DFT results

[HSE06] wurtzite GaN (P63mc), As on N's site next to B on Ga's site, in its lowest form at each charge (remark: not checked against measurements): relaxation volume (charge +1, Fermi level at the valence band top) = 5.0 Å³, relaxation volume (charge +1, Fermi level at the conduction band bottom) = 11.1 Å³, slope of the formation energy with tensile biaxial strain in the (001) plane (charge +1, Fermi level at the valence band top) = -111 meV/%, slope of the formation energy with tensile strain under uniaxial stress along [100] (charge +1, Fermi level at the valence band top, minimum over orientations) = -46 meV/%, slope of the formation energy with tensile strain under uniaxial stress along [100] (charge +1, Fermi level at the valence band top, maximum over orientations) = -22 meV/%